{"compound": "C₁₂H₁₈CdN₁₀O₁₀P₂", "space_group": "P1̄", "method": "r2SCAN+rVV10", "electron density-of-states effective mass [m_0]": 8.2, "conduction-band effective DOS at room temperature [cm^-3]": 5.9e+20, "ΔE to next CB [eV]": 0.17, "hole eff. mass [m_0]": 5.8, "effective hole mass for density of states calculations [m_0]": 4.9, "effective DOS Nv (T = 300 K) [cm^-3]": 2.8e+20}
{"compound": "SrNi₄O₈", "space_group": "R3̄m", "method": "r2SCAN+U", "electron density-of-states effective mass [m_0]": 6.8, "conduction-band effective DOS at room temperature [cm^-3]": 4.5e+20, "splitting between the lowest CB and the next like-spin CB [eV]": 0.00, "hole eff. mass [m_0]": 3.6, "effective hole mass for density of states calculations [m_0]": 6.1, "effective DOS Nv (T = 300 K) [cm^-3]": 3.8e+20}
{"compound": "BaZr4(AsO4)6", "space_group": "R-3", "method": "r2SCAN", "electron density-of-states effective mass [m_0]": 7.2, "conduction-band effective DOS at room temperature [cm^-3]": 4.9e+20, "ΔE to next CB [eV]": 0.01, "hole eff. mass [m_0]": 27, "effective hole mass for density of states calculations [m_0]": 22, "effective DOS Nv (T = 300 K) [cm^-3]": 2.6e+21}
{"compound": "Cs₂AgAlAs₂", "space_group": "Ibam", "method": "r2SCAN+rVV10", "electron density-of-states effective mass [m_0]": 0.48, "conduction-band effective DOS at room temperature [cm^-3]": 8.4e+18, "ΔE to next CB [eV]": 0.23, "hole eff. mass [m_0]": 0.81, "effective hole mass for density of states calculations [m_0]": 1.5, "effective DOS Nv (T = 300 K) [cm^-3]": 4.8e+19}
{"compound": "BiGaAl2O6", "space_group": "C2/c", "method": "r2SCAN", "electron density-of-states effective mass [m_0]": 3.3, "conduction-band effective DOS at room temperature [cm^-3]": 1.5e+20, "ΔE to next CB [eV]": 0.81, "hole eff. mass [m_0]": 3.9, "effective hole mass for density of states calculations [m_0]": 6.6, "effective DOS Nv (T = 300 K) [cm^-3]": 4.3e+20}
{"compound": "Cs₂Te₂O₅", "space_group": "Pbca", "method": "r2SCAN", "electron density-of-states effective mass [m_0]": 1.8, "conduction-band effective DOS at room temperature [cm^-3]": 6.2e+19, "ΔE to next CB [eV]": 0.00, "hole eff. mass [m_0]": 1.1, "effective hole mass for density of states calculations [m_0]": 1.2, "effective DOS Nv (T = 300 K) [cm^-3]": 3.3e+19}
{"compound": "KMo₂O₆F", "space_group": "C2/c", "method": "r2SCAN", "electron density-of-states effective mass [m_0]": 7.8, "conduction-band effective DOS at room temperature [cm^-3]": 5.4e+20, "ΔE to next CB [eV]": 0.05, "hole eff. mass [m_0]": 7.0, "effective hole mass for density of states calculations [m_0]": 8.3, "effective DOS Nv (T = 300 K) [cm^-3]": 6.1e+20}
{"compound": "Rb₃Zr₂P₅S₁₈", "space_group": "Cc", "method": "r2SCAN+rVV10", "electron density-of-states effective mass [m_0]": 5.4, "conduction-band effective DOS at room temperature [cm^-3]": 3.2e+20, "ΔE to next CB [eV]": 0.00, "hole eff. mass [m_0]": 7.1, "effective hole mass for density of states calculations [m_0]": 6.3, "effective DOS Nv (T = 300 K) [cm^-3]": 3.9e+20}
{"compound": "Na8Sb2Se", "space_group": "Immm", "method": "r2SCAN+rVV10", "electron density-of-states effective mass [m_0]": 0.14, "conduction-band effective DOS at room temperature [cm^-3]": 1.4e+18, "ΔE to next CB [eV]": 1.38, "hole eff. mass [m_0]": 0.73, "effective hole mass for density of states calculations [m_0]": 1.4, "effective DOS Nv (T = 300 K) [cm^-3]": 4.1e+19}
{"compound": "Cu3In3Ta2S8", "space_group": "C2", "method": "r2SCAN", "electron density-of-states effective mass [m_0]": 3.2, "conduction-band effective DOS at room temperature [cm^-3]": 1.5e+20, "ΔE to next CB [eV]": 0.03, "hole eff. mass [m_0]": 2.5, "effective hole mass for density of states calculations [m_0]": 3.9, "effective DOS Nv (T = 300 K) [cm^-3]": 2e+20}
{"compound": "Y₂BiH₃", "space_group": "C2/m", "method": "r2SCAN", "electron density-of-states effective mass [m_0]": 0.80, "conduction-band effective DOS at room temperature [cm^-3]": 1.8e+19, "ΔE to next CB [eV]": 0.93, "hole eff. mass [m_0]": 0.25, "effective hole mass for density of states calculations [m_0]": 0.41, "effective DOS Nv (T = 300 K) [cm^-3]": 6.6e+18}
{"compound": "Rb₂NaTl₃Cl₆", "space_group": "C2/m", "method": "r2SCAN+rVV10", "electron density-of-states effective mass [m_0]": 0.52, "conduction-band effective DOS at room temperature [cm^-3]": 9.4e+18, "ΔE to next CB [eV]": 0.63, "hole eff. mass [m_0]": 3.5, "effective hole mass for density of states calculations [m_0]": 8.2, "effective DOS Nv (T = 300 K) [cm^-3]": 5.9e+20}
{"compound": "BaMnO₂Cl", "space_group": "Cmcm", "method": "r2SCAN+U", "electron density-of-states effective mass [m_0]": 6.1, "conduction-band effective DOS at room temperature [cm^-3]": 3.7e+20, "splitting between the lowest CB and the next like-spin CB [eV]": 0.46, "hole eff. mass [m_0]": 4.6, "effective hole mass for density of states calculations [m_0]": 7.8, "effective DOS Nv (T = 300 K) [cm^-3]": 5.4e+20}
{"compound": "Ba2FeTeO6", "space_group": "C2/m", "method": "r2SCAN+U", "electron density-of-states effective mass [m_0]": 0.56, "conduction-band effective DOS at room temperature [cm^-3]": 1e+19, "splitting between the lowest CB and the next like-spin CB [eV]": 0.66, "hole eff. mass [m_0]": 18, "effective hole mass for density of states calculations [m_0]": 9.0, "effective DOS Nv (T = 300 K) [cm^-3]": 6.7e+20}
{"compound": "MgV₅O₁₂", "space_group": "P1", "method": "r2SCAN+U", "electron density-of-states effective mass [m_0]": 2.5, "conduction-band effective DOS at room temperature [cm^-3]": 1e+20, "splitting between the lowest CB and the next like-spin CB [eV]": 0.02, "absolute energy difference between the majority- and minority-spin conduction band edges [eV]": 0.19, "hole eff. mass [m_0]": 7.6, "effective hole mass for density of states calculations [m_0]": 5.8}
{"compound": "SrCa4P8", "space_group": "C2/m", "method": "r2SCAN", "electron density-of-states effective mass [m_0]": 1.6, "conduction-band effective DOS at room temperature [cm^-3]": 5e+19, "ΔE to next CB [eV]": 0.30, "hole eff. mass [m_0]": 0.77, "effective hole mass for density of states calculations [m_0]": 1.4, "effective DOS Nv (T = 300 K) [cm^-3]": 4.2e+19}
{"compound": "BaMnUO₆", "space_group": "P312", "method": "r2SCAN+U", "electron density-of-states effective mass [m_0]": 9.9, "conduction-band effective DOS at room temperature [cm^-3]": 7.8e+20, "splitting between the lowest CB and the next like-spin CB [eV]": 0.00, "absolute energy difference between the majority- and minority-spin conduction band edges [eV]": 0.12, "hole eff. mass [m_0]": 5.5, "effective hole mass for density of states calculations [m_0]": 9.1}
{"compound": "Ag₂Cd₃P₁₀", "space_group": "R3m", "method": "r2SCAN", "electron density-of-states effective mass [m_0]": 0.54, "conduction-band effective DOS at room temperature [cm^-3]": 9.9e+18, "ΔE to next CB [eV]": 0.75, "hole eff. mass [m_0]": 0.53, "effective hole mass for density of states calculations [m_0]": 2.1, "effective DOS Nv (T = 300 K) [cm^-3]": 7.6e+19}
{"compound": "KYMo₂O₈", "space_group": "Pbcn", "method": "r2SCAN", "electron density-of-states effective mass [m_0]": 3.8, "conduction-band effective DOS at room temperature [cm^-3]": 1.9e+20, "ΔE to next CB [eV]": 0.00, "hole eff. mass [m_0]": 3.8, "effective hole mass for density of states calculations [m_0]": 6.5, "effective DOS Nv (T = 300 K) [cm^-3]": 4.1e+20}
{"compound": "Ra3AsBr3", "space_group": "Pm-3m", "method": "r2SCAN+rVV10", "electron density-of-states effective mass [m_0]": 1.2, "conduction-band effective DOS at room temperature [cm^-3]": 3.4e+19, "ΔE to next CB [eV]": 0.00, "hole eff. mass [m_0]": 0.45, "effective hole mass for density of states calculations [m_0]": 1.2, "effective DOS Nv (T = 300 K) [cm^-3]": 3.2e+19}
{"compound": "NaAl₅Ti₂O₁₂", "space_group": "Pbam", "method": "r2SCAN", "electron density-of-states effective mass [m_0]": 9.6, "conduction-band effective DOS at room temperature [cm^-3]": 7.5e+20, "ΔE to next CB [eV]": 0.00, "hole eff. mass [m_0]": 8.6, "effective hole mass for density of states calculations [m_0]": 10, "effective DOS Nv (T = 300 K) [cm^-3]": 8.5e+20}
{"compound": "C₆H₈CdN₁₀S₂", "space_group": "P2₁/c", "method": "r2SCAN+rVV10", "electron density-of-states effective mass [m_0]": 4.2, "conduction-band effective DOS at room temperature [cm^-3]": 2.2e+20, "ΔE to next CB [eV]": 0.00, "hole eff. mass [m_0]": 5.5, "effective hole mass for density of states calculations [m_0]": 6.5, "effective DOS Nv (T = 300 K) [cm^-3]": 4.2e+20}
{"compound": "Fr2U2S5", "space_group": "Cmce", "method": "r2SCAN+rVV10", "electron density-of-states effective mass [m_0]": 5.8, "conduction-band effective DOS at room temperature [cm^-3]": 3.5e+20, "splitting between the lowest CB and the next like-spin CB [eV]": 0.00, "hole eff. mass [m_0]": 11, "effective hole mass for density of states calculations [m_0]": 6.4, "effective DOS Nv (T = 300 K) [cm^-3]": 4.1e+20}
{"compound": "C₁₃H₁₃N₃O₂", "space_group": "P2₁", "method": "r2SCAN+rVV10", "electron density-of-states effective mass [m_0]": 2.8, "conduction-band effective DOS at room temperature [cm^-3]": 1.2e+20, "ΔE to next CB [eV]": 0.09, "hole eff. mass [m_0]": 24, "effective hole mass for density of states calculations [m_0]": 14, "effective DOS Nv (T = 300 K) [cm^-3]": 1.3e+21}
{"compound": "K₄NaCuO₂S", "space_group": "P4/mmm", "method": "r2SCAN+rVV10", "electron density-of-states effective mass [m_0]": 0.69, "conduction-band effective DOS at room temperature [cm^-3]": 1.4e+19, "ΔE to next CB [eV]": 1.57, "hole eff. mass [m_0]": 5.5, "effective hole mass for density of states calculations [m_0]": 11, "effective DOS Nv (T = 300 K) [cm^-3]": 9.5e+20}
{"compound": "CsYNiCl₆", "space_group": "P312", "method": "r2SCAN+U+rVV10", "electron density-of-states effective mass [m_0]": 13, "conduction-band effective DOS at room temperature [cm^-3]": 1.2e+21, "splitting between the lowest CB and the next like-spin CB [eV]": 0.00, "absolute energy difference between the majority- and minority-spin conduction band edges [eV]": 1.60, "hole eff. mass [m_0]": 8.5, "effective hole mass for density of states calculations [m_0]": 7.3}
{"compound": "CsNp(SO₄)₂", "space_group": "P2₁/c", "method": "r2SCAN", "electron density-of-states effective mass [m_0]": 20, "conduction-band effective DOS at room temperature [cm^-3]": 2.2e+21, "splitting between the lowest CB and the next like-spin CB [eV]": 0.00, "absolute energy difference between the majority- and minority-spin conduction band edges [eV]": 0.82, "effective hole mass for density of states calculations [m_0]": 20, "effective DOS Nv (T = 300 K) [cm^-3]": 2.3e+21}
{"compound": "Li3Fe4CrO8", "space_group": "C2/m", "method": "r2SCAN+U", "electron density-of-states effective mass [m_0]": 3.6, "conduction-band effective DOS at room temperature [cm^-3]": 1.7e+20, "splitting between the lowest CB and the next like-spin CB [eV]": 0.12, "absolute energy difference between the majority- and minority-spin conduction band edges [eV]": 2.26, "hole eff. mass [m_0]": 2.4, "effective hole mass for density of states calculations [m_0]": 2.0}
{"compound": "Cr2UO6", "space_group": "P-31m", "method": "r2SCAN+U", "electron density-of-states effective mass [m_0]": 38, "conduction-band effective DOS at room temperature [cm^-3]": 6e+21, "splitting between the lowest CB and the next like-spin CB [eV]": 0.00, "hole eff. mass [m_0]": 5.1, "effective hole mass for density of states calculations [m_0]": 12, "effective DOS Nv (T = 300 K) [cm^-3]": 1.1e+21}
{"compound": "In3UBr7", "space_group": "P1", "method": "r2SCAN+U", "electron density-of-states effective mass [m_0]": 7.1, "conduction-band effective DOS at room temperature [cm^-3]": 4.7e+20, "splitting between the lowest CB and the next like-spin CB [eV]": 0.16, "absolute energy difference between the majority- and minority-spin conduction band edges [eV]": 1.08, "hole eff. mass [m_0]": 2.5, "effective hole mass for density of states calculations [m_0]": 2.3}
{"compound": "ScInS₂", "space_group": "R3̄m", "method": "r2SCAN", "electron density-of-states effective mass [m_0]": 1.9, "conduction-band effective DOS at room temperature [cm^-3]": 6.5e+19, "ΔE to next CB [eV]": 0.30, "hole eff. mass [m_0]": 0.31, "effective hole mass for density of states calculations [m_0]": 0.41, "effective DOS Nv (T = 300 K) [cm^-3]": 6.6e+18}
{"compound": "natrochalcite-type NaNi₂H₃S₂O₁₀", "method": "r2SCAN+U", "electron density-of-states effective mass [m_0]": 7.1, "conduction-band effective DOS at room temperature [cm^-3]": 4.7e+20, "splitting between the lowest CB and the next like-spin CB [eV]": 0.04, "absolute energy difference between the majority- and minority-spin conduction band edges [eV]": 1.56, "hole eff. mass [m_0]": 3.2, "effective hole mass for density of states calculations [m_0]": 3.0}